Calculated properties

## AsPS3 (space group Ima2)
r2SCAN+rVV10 results
nearest neighbours (P–S): 1.94 Å
nearest neighbours (As–S): 2.27 Å

## ordered Hf0.5Ti0.5S3 (space group Pm)
r2SCAN+rVV10 results
nearest neighbours (S–S): 2.03 Å
nearest neighbours (Ti–S): 2.49 Å
nearest neighbours (Hf–S): 2.55 Å

## InBiS3 (space group P21/m)
r2SCAN+rVV10 results
nearest neighbours (In–S): 2.61 Å
nearest neighbours (Bi–S): 2.69 Å

## Ba3Hf2MoO9 (space group C2/m)
r2SCAN+U results
nearest neighbours (Mo–O): 2.02 Å
nearest neighbours (Hf–O): 2.06 Å
nearest neighbours (Ba–O): 2.88 Å

## half-Heusler SnNiU
r2SCAN meta-GGA results
nearest neighbours (Ni–Sn): 2.77 Å
nearest neighbours (U–Ni): 2.77 Å

## CuRb4Si2O7 (space group P-1)
r2SCAN meta-GGA results
nearest neighbours (Si–O): 1.59 Å
nearest neighbours (Cu–O): 1.96 Å
nearest neighbours (Rb–O): 2.79 Å

## Hg4TeSe3 (space group Pmn21)
r2SCAN+rVV10 results
nearest neighbours (Hg–Se): 2.66 Å
nearest neighbours (Hg–Te): 2.80 Å

## MnMgF6 (space group R-3)
r2SCAN+U results
nearest neighbours (Mn–F): 1.81 Å
nearest neighbours (Mg–F): 1.98 Å

## Mn3Sr4O8Cl2 (space group I4/mmm)
r2SCAN+U results
nearest neighbours (Mn–O): 1.92 Å
nearest neighbours (Sr–O): 2.52 Å
nearest neighbours (Sr–Cl): 2.98 Å

## MnMg2O4 (space group Cmmm)
r2SCAN+U results
nearest neighbours (Mn–O): 1.90 Å
nearest neighbours (Mg–O): 2.09 Å

## BaPbSi2O6 (space group Cmcm)
r2SCAN meta-GGA results
nearest neighbours (Si–O): 1.61 Å
nearest neighbours (Pb–O): 2.33 Å
nearest neighbours (Ba–O): 2.85 Å

## Zr(HPO3)2 (zirconium phosphite) (space group P-3m1)
r2SCAN+rVV10 results
nearest neighbours (H–P): 1.40 Å
nearest neighbours (P–O): 1.52 Å
nearest neighbours (Zr–O): 2.07 Å